compound	case	method	remark	result
clean (110) surface of tungsten	reaction CoCp(CO)2 → Co(C5H5)(CO)* + CO* (CoCp(CO)2 = dicarbonyl(cyclopentadienyl)cobalt), 1.13 nm² surface unit cell, gas-phase pressure of 10 Pa	transition-state theory on rev-vdW-DF2//r2SCAN+rVV10	this method missed its lab check on sticking probabilities; an upper limit; no saddle was found; the adsorbed molecule has a nearly broken bond	log10 of the net turnover frequency in s⁻¹ at 150 °C, neglecting competing reactions 4.3; log10 of the net turnover frequency in s⁻¹ at 250 °C, neglecting competing reactions 4.2; log10 of the net turnover frequency in s⁻¹ at 350 °C, neglecting competing reactions 4.2; log10 of the net turnover frequency in s⁻¹ at 450 °C, neglecting competing reactions 4.2
amorphous Si3N4 with 4.3 NH2 and 4.3 NH per nm²	reaction N-H* + MoO2Cl2 → N-MoO2Cl* + HCl at a full inhibitor layer of CF3C2H4SH (bound by CF3C2H4SH + NH2* → C3H4SF3* + NH3; 3.4 per nm²), less one molecule per cell,, 1.16 nm² cell, gas at 10 Pa	transition-state theory on r2SCAN+rVV10	not checked against measurements; a lower path may exist; its edge-sharing tetrahedra may be unusually reactive; one patch of a glass that a learned potential made; the reference layer relaxed to a lower form; the slab has a lower form; with estimated vibrations	log10 of the net turnover frequency in s⁻¹ at 250 °C, neglecting competing reactions -2.7; log10 of the net turnover frequency in s⁻¹ at 400 °C, neglecting competing reactions -2.3; log10 of the net turnover frequency in s⁻¹ at 550 °C, neglecting competing reactions -2.0
amorphous SiO2 surface with an OH density of 4.1 nm⁻²	reaction O-H* + Ti(NMe2)4 → O-Ti(NMe2)3* + HNMe2 (Ti(NMe2)4 = tetrakis(dimethylamido)titanium) at a full inhibitor layer of acetic acid (bound by AcOH + OH* → C2H3O2* + H2O; 3.4 per nm²), less one molecule per cell,, 1.45 nm² surface unit cell, gas-phase pressure of 10 Pa	transition-state theory on rev-vdW-DF2//r2SCAN+rVV10	not checked against measurements; from a constrained structure, not a true saddle; one patch of a glass that a learned potential made; the separated products may be too high; the slab has a lower form; with estimated vibrations	log10 of the net turnover frequency in s⁻¹ at 150 °C, neglecting competing reactions 2.7; log10 of the net turnover frequency in s⁻¹ at 250 °C, neglecting competing reactions 1.2; log10 of the net turnover frequency in s⁻¹ at 350 °C, neglecting competing reactions 0.2
clean (110) surface of molybdenum	reaction SiH2(NEt2)2 → C8H21N2Si* + H* (by C-H scission; SiH2(NEt2)2 = bis(diethylamino)silane) at a full inhibitor layer of butanethiol (bound by BuSH → C4H9S* + ½ H2; 5.9 per nm²), 1.54 nm² surface unit cell, gas-phase pressure of 10 Pa	transition-state theory on r2SCAN+rVV10	not checked against measurements; from a constrained structure, not a true saddle; the final products' energy is unknown; with estimated vibrations	log10 of the net turnover frequency in s⁻¹ at 150 °C, neglecting competing reactions -56.5; log10 of the net turnover frequency in s⁻¹ at 250 °C, neglecting competing reactions -46.3; log10 of the net turnover frequency in s⁻¹ at 350 °C, neglecting competing reactions -39.4
amorphous HfO2 with 6.7 OH per nm²	reaction C3H9Si* + H2 → C3H10Si + H* at a full inhibitor layer of (dimethylamino)trimethylsilane (bound by SiMe3(NMe2) + H* → SiC3H9* + C2H7N; 2.5 per nm²), 1.19 nm² cell, gas at 10 Pa	transition-state theory on rev-vdW-DF2//r2SCAN+rVV10	r2SCAN+rVV10 missed its lab check on layers' densities and losses; one patch of a glass that a learned potential made; with estimated vibrations	log10 of the net turnover frequency in s⁻¹ at 150 °C, neglecting competing reactions -26.5; log10 of the net turnover frequency in s⁻¹ at 250 °C, neglecting competing reactions -21.1; log10 of the net turnover frequency in s⁻¹ at 350 °C, neglecting competing reactions -17.4; log10 of the net turnover frequency in s⁻¹ at 450 °C, neglecting competing reactions -14.7
hydroxylated ZrO2(-111) in the monoclinic phase, with 4.5 bridging OH/nm²	reaction O-H* + butanal → O-(butanal·H)*, 1.33 nm² surface unit cell, gas-phase pressure of 10 Pa	transition-state theory on rev-vdW-DF2//r2SCAN+rVV10	this method missed its lab check on sticking probabilities; includes a rearrangement of the surface; the product can fall back, so it assumes a further step that takes 1 s	log10 of the net turnover frequency in s⁻¹ at 150 °C, neglecting competing reactions -10.6; log10 of the net turnover frequency in s⁻¹ at 250 °C, neglecting competing reactions -11.4; log10 of the net turnover frequency in s⁻¹ at 350 °C, neglecting competing reactions -12.0; log10 of the net turnover frequency in s⁻¹ at 450 °C, neglecting competing reactions -12.4
clean (100)-oriented TiN surface	reaction RuCp2 → C10H9Ru* + H* (by C-H scission, on the surface's metal atoms; RuCp2 = bis(cyclopentadienyl)ruthenium) at a full inhibitor layer of aniline (bound by aniline → C6H6N* + ½ H2; 4.5 per nm²), less one molecule per cell,, 1.78 nm² surface unit cell, gas-phase pressure of 10 Pa	transition-state theory on rev-vdW-DF2//r2SCAN+rVV10	not checked against measurements; an unconfirmed saddle; assumes that the H is carried off; other bonds change too; with estimated vibrations	log10 of the net turnover frequency in s⁻¹ at 150 °C, neglecting competing reactions -0.1; log10 of the net turnover frequency in s⁻¹ at 250 °C, neglecting competing reactions 0.3; log10 of the net turnover frequency in s⁻¹ at 350 °C, neglecting competing reactions 0.4
amorphous TiO2 surface with an OH density of 4.1 nm⁻²	reaction O-H* + Ru(dmpd)2 → O-Ru(dmpd)* + Hdmpd (Ru(dmpd)2 = bis(2,4-dimethylpentadienyl)ruthenium), 1.46 nm² surface unit cell, gas-phase pressure of 10 Pa	transition-state theory on HSE06-D3(BJ)//r2SCAN+rVV10	r2SCAN+rVV10 missed its lab check on sticking probabilities; one patch of a glass that a learned potential made; the product can fall back, so it assumes a further step that takes 1 s	log10 of the net turnover frequency in s⁻¹ at 150 °C, neglecting competing reactions -2.2; log10 of the net turnover frequency in s⁻¹ at 250 °C, neglecting competing reactions 1.5; log10 of the net turnover frequency in s⁻¹ at 350 °C, neglecting competing reactions 2.3; log10 of the net turnover frequency in s⁻¹ at 450 °C, neglecting competing reactions 2.3
clean (0001) surface of ruthenium	reaction Ru(tmm)(CO)3 → Ru(tmm)(CO)2* + CO* (Ru(tmm)(CO)3 = tricarbonyl(trimethylenemethane)ruthenium) at a full inhibitor layer of aniline (bound by aniline → C6H6N* + ½ H2; 1.9 per nm²), 1.57 nm² surface unit cell, gas-phase pressure of 10 Pa	transition-state theory on optB88-vdW//r2SCAN+rVV10	not checked against measurements; the product can fall back, so it assumes a further step that takes 1 s; with estimated vibrations	log10 of the net turnover frequency in s⁻¹ at 150 °C, neglecting competing reactions 2.1; log10 of the net turnover frequency in s⁻¹ at 250 °C, neglecting competing reactions 1.7; log10 of the net turnover frequency in s⁻¹ at 350 °C, neglecting competing reactions 1.4
clean (111) surface of copper	reaction SiH3(NiPr2) → SiH2(NiPr2)* + H* (SiH3(NiPr2) = (diisopropylamino)silane) at a full inhibitor layer of aniline (bound by aniline → C6H6N* + ½ H2; 5.4 per nm²), less one molecule per cell,, 1.48 nm² surface unit cell, gas-phase pressure of 10 Pa	transition-state theory on optB88-vdW//r2SCAN+rVV10	not checked against measurements; assumes that the H is carried off; from a constrained structure, not a true saddle; with estimated vibrations	log10 of the net turnover frequency in s⁻¹ at 150 °C, neglecting competing reactions -23.1; log10 of the net turnover frequency in s⁻¹ at 250 °C, neglecting competing reactions -18.9; log10 of the net turnover frequency in s⁻¹ at 350 °C, neglecting competing reactions -16.1
amorphous WO3 with an OH density of 4.1 nm⁻², as a model of native W oxide	reaction O-H* + Ru(tmm)(CO)3 → O-Ru(CO)3(tmm·H)* (Ru(tmm)(CO)3 = tricarbonyl(trimethylenemethane)ruthenium) at a full inhibitor layer of butylphosphonic acid (bound by BuPO3H2 + OH* → PC4H10O3* + H2O; 1.4 per nm²), less one molecule per cell,, 1.46 nm² surface unit cell, gas-phase pressure of 10 Pa	transition-state theory on optB88-vdW//r2SCAN+rVV10	not checked against measurements; from a constrained structure, not a true saddle; one patch of a glass that a learned potential made; the product can fall back, so it assumes a further step that takes 1 s; with estimated vibrations	log10 of the net turnover frequency in s⁻¹ at 150 °C, neglecting competing reactions 2.4; log10 of the net turnover frequency in s⁻¹ at 250 °C, neglecting competing reactions -0.3; log10 of the net turnover frequency in s⁻¹ at 350 °C, neglecting competing reactions -2.4
amorphous Al2O3 with 7.2 OH per nm²	reaction O-H* + acetone → O-(acetone·H)*, 1.11 nm² cell, gas at 10 Pa	transition-state theory on ωB97M-V//r2SCAN+rVV10	r2SCAN+rVV10 missed its lab check on sticking probabilities; includes a surface proton's move; one patch of a glass that a learned potential made; the product can fall back, so it assumes a further step that takes 1 s; the slab has a lower form; with estimated vibrations	log10 of the net turnover frequency in s⁻¹ at 150 °C, neglecting competing reactions -17.6; log10 of the net turnover frequency in s⁻¹ at 250 °C, neglecting competing reactions -17.2; log10 of the net turnover frequency in s⁻¹ at 350 °C, neglecting competing reactions -16.9; log10 of the net turnover frequency in s⁻¹ at 450 °C, neglecting competing reactions -16.7
amorphous Si2N2O functionalized with NH2 at 1.7/nm², OH at 3.4/nm² and NH at 3.4/nm²	reaction O-H* + MoCl5 → O-MoCl4* + HCl at a full inhibitor layer of (dimethylamino)trimethylsilane (bound by SiMe3(NMe2) + H* → SiC3H9* + C2H7N; 2.5 per nm²), 1.18 nm² surface unit cell, gas-phase pressure of 10 Pa	transition-state theory on rev-vdW-DF2//r2SCAN+rVV10	not checked against measurements; its edge-sharing tetrahedra may be unusually reactive; one patch of a glass that a learned potential made; the slab has a lower form; with estimated vibrations	log10 of the net turnover frequency in s⁻¹ at 250 °C, neglecting competing reactions -20.4; log10 of the net turnover frequency in s⁻¹ at 400 °C, neglecting competing reactions -15.9; log10 of the net turnover frequency in s⁻¹ at 550 °C, neglecting competing reactions -13.1
clean (0001) surface of cobalt	reaction MoCl5 → MoCl4* + Cl* at a full inhibitor layer of 3-hexyne (bound by hexyne → C6H9* + ½ H2; 3.4 per nm²), less one molecule per cell,, 1.47 nm² surface unit cell, gas-phase pressure of 10 Pa	transition-state theory on optB88-vdW//r2SCAN+rVV10	not checked against measurements; its electronic state is in doubt; no saddle was found; the product can fall back, so it assumes a further step that takes 1 s; the products lie above the transition state; with estimated vibrations	log10 of the net turnover frequency in s⁻¹ at 250 °C, neglecting competing reactions -0.1; log10 of the net turnover frequency in s⁻¹ at 400 °C, neglecting competing reactions -0.1; log10 of the net turnover frequency in s⁻¹ at 550 °C, neglecting competing reactions -0.3
amorphous Ta2O5 surface with an OH density of 4.7 nm⁻²	reaction O-H* + HfCpCl3 → O-HfCl3* + CpH (HfCpCl3 = trichloro(cyclopentadienyl)hafnium), 1.27 nm² surface unit cell, gas-phase pressure of 10 Pa	transition-state theory on HSE06-D3(BJ)//r2SCAN+rVV10	r2SCAN+rVV10 missed its lab check on sticking probabilities; includes a surface proton's move; one patch of a glass that a learned potential made; other bonds change too; the slab has a lower form; with estimated vibrations	log10 of the net turnover frequency in s⁻¹ at 150 °C, neglecting competing reactions -3.8; log10 of the net turnover frequency in s⁻¹ at 250 °C, neglecting competing reactions -0.7; log10 of the net turnover frequency in s⁻¹ at 350 °C, neglecting competing reactions 1.4; log10 of the net turnover frequency in s⁻¹ at 450 °C, neglecting competing reactions 2.5